DFT results

r2SCAN gives Sc4In2O [I4/mmm] a n(Sc 3d) per atom summed over filled states of 1.7, a DOS-weighted average of E − EF over occupied Sc 3d states of -2.01 eV, a n(In 5s) per atom summed over filled states of 1.3, a DOS-weighted average of E − EF over occupied In 5s states of -5.92 eV, a n(In 5p) per atom summed over filled states of 2.8 and a DOS-weighted average of E − EF over occupied In 5p states of -1.76 eV.
r²SCAN+rVV10 gives osmium tetroxide [C2/c] a n(Os 5d) per atom summed over filled states of 4.6, an occupied Os 5d band center relative to the valence band maximum of -4.78 eV, a n(O 2p) per atom summed over filled states of 4.5 and an occupied O 2p band center relative to the valence band maximum of -1.84 eV.
r²SCAN+rVV10 predicts that K4HCl2F [P2/m] has a n(K 3p) per atom summed over filled states of 6.0, an occupied K 3p band center relative to the valence band maximum of -12.54 eV, a n(H 1s) per atom summed over filled states of 1.6, an occupied H 1s band center relative to the valence band maximum of -0.17 eV, a n(Cl 3p) per atom summed over filled states of 5.8 and an occupied Cl 3p band center relative to the valence band maximum of -2.14 eV.
r2SCAN gives LiScPu2S4 [P2/m] a n(Sc 3d) per atom summed over filled states of 1.7, a n(Pu 6d) per atom summed over filled states of 2.1, a n(Pu 5f) per atom summed over filled states of 5.5, a DOS-weighted average of E − EF over occupied Pu 5f states of -1.08 eV, a n(S 3p) per atom summed over filled states of 4.6 and a DOS-weighted average of E − EF over occupied S 3p states of -4.40 eV.
r2SCAN gives V10Ge6C [P-31m] a n(V 3d) per atom summed over filled states of 4.0, a DOS-weighted average of E − EF over occupied V 3d states of -2.19 eV, a n(Ge 4s) per atom summed over filled states of 1.3, a DOS-weighted average of E − EF over occupied Ge 4s states of -9.85 eV, a n(Ge 4p) per atom summed over filled states of 3.1 and a DOS-weighted average of E − EF over occupied Ge 4p states of -4.02 eV.
r2SCAN predicts that Ba3V4O13 [C2/c] has a n(Ba 5p) per atom summed over filled states of 5.9, an occupied Ba 5p band center relative to the valence band maximum of -9.89 eV, a n(V 3d) per atom summed over filled states of 3.0, an occupied V 3d band center relative to the valence band maximum of -2.88 eV, a n(O 2p) per atom summed over filled states of 4.9 and an occupied O 2p band center relative to the valence band maximum of -1.84 eV.
r2SCAN predicts that La2PtSn2 [C2/m] has a n(La 5d) per atom summed over filled states of 2.1, a DOS-weighted average of E − EF over occupied La 5d states of -2.22 eV, a n(La 4f) per atom summed over filled states of 0.2, a DOS-weighted average of E − EF over occupied La 4f states of -1.71 eV, a n(Pt 5d) per atom summed over filled states of 9.0 and a DOS-weighted average of E − EF over occupied Pt 5d states of -3.38 eV.
r2SCAN gives ordered TiTe0.5Se0.5 [P21/c] a n(Ti 3d) per atom summed over filled states of 3.0, a DOS-weighted average of E − EF over occupied Ti 3d states of -1.83 eV, a n(Te 5s) per atom summed over filled states of 1.7, a DOS-weighted average of E − EF over occupied Te 5s states of -12.34 eV, a n(Te 5p) per atom summed over filled states of 4.6 and a DOS-weighted average of E − EF over occupied Te 5p states of -3.99 eV.
r2SCAN predicts that Sr4V2O4(Se2O5)(SeO3)4 [Fdd2] has a n(V 3d) per atom summed over filled states of 2.9, an occupied V 3d band center relative to the valence band maximum of -3.11 eV, a n(Se 4p) per atom summed over filled states of 2.1, an occupied Se 4p band center relative to the valence band maximum of -4.69 eV, a n(O 2p) per atom summed over filled states of 4.9 and an occupied O 2p band center relative to the valence band maximum of -2.45 eV.
r2SCAN gives LaAu10Zn2 [Fmmm] a n(La 5d) per atom summed over filled states of 2.1, a DOS-weighted average of E − EF over occupied La 5d states of -3.50 eV, a n(La 4f) per atom summed over filled states of 0.2, a DOS-weighted average of E − EF over occupied La 4f states of -2.53 eV, a n(Au 5d) per atom summed over filled states of 9.7 and a DOS-weighted average of E − EF over occupied Au 5d states of -4.57 eV.
r2SCAN predicts that Sr2(SO3)(SO4) [Cm] has a n(S 3p) per atom summed over filled states of 1.6, an occupied S 3p band center relative to the valence band maximum of -5.95 eV, a n(O 2p) per atom summed over filled states of 5.0 and an occupied O 2p band center relative to the valence band maximum of -3.56 eV.
r²SCAN+U gives Mn2CrO4 [P-1] a n(Mn 3d) per atom summed over filled states of 5.0, an occupied Mn 3d band center relative to the valence band maximum of -3.39 eV, a n(Cr 3d) per atom summed over filled states of 4.1, an occupied Cr 3d band center relative to the valence band maximum of -2.72 eV, a n(O 2p) per atom summed over filled states of 5.1 and an occupied O 2p band center relative to the valence band maximum of -4.22 eV.
r2SCAN gives LaYCu2As4 [P4mm] a n(La 5d) per atom summed over filled states of 2.2, a n(La 4f) per atom summed over filled states of 0.2, a DOS-weighted average of E − EF over occupied La 4f states of -1.73 eV, a n(Y 4d) per atom summed over filled states of 2.1, a n(Cu 3d) per atom summed over filled states of 9.7 and a DOS-weighted average of E − EF over occupied Cu 3d states of -2.96 eV.
r²SCAN+rVV10 predicts that SbNH3F6 [C2/c] has a n(H 1s) per atom summed over filled states of 0.4, an occupied H 1s band center relative to the valence band maximum of -5.82 eV, a n(F 2p) per atom summed over filled states of 5.6 and an occupied F 2p band center relative to the valence band maximum of -1.33 eV.
r²SCAN+rVV10 predicts that C9H19Br2N3O5Pt [P-1] has a n(C 2p) per atom summed over filled states of 2.6, an occupied C 2p band center relative to the valence band maximum of -4.46 eV, a n(O 2p) per atom summed over filled states of 4.7, an occupied O 2p band center relative to the valence band maximum of -3.04 eV, a n(Br 4p) per atom summed over filled states of 5.4 and an occupied Br 4p band center relative to the valence band maximum of -1.17 eV.